PBE predicts that SiGeTeS$_3$ [P1] (1/1 SL) has a mean nearest-neighbour (NN) distance of germanium for a coordination number of 3 of 2.278 Å.
rev-vdW-DF2 predicts that Ge2 S1 Se1 Sn2 Te2 [Pm, #6] (2:2 superlattice) has a mean nearest-neighbour (NN) distance of germanium for a coordination number of 3 of 2.688 Å and a mean nearest-neighbour (NN) distance of tin for a coordination number of 3 of 2.859 Å.
rev-vdW-DF2 gives Ge$_4$SSe$_3$ [Pm] a mean nearest-neighbour (NN) distance of germanium for a coordination number of 3 of 2.569 Å.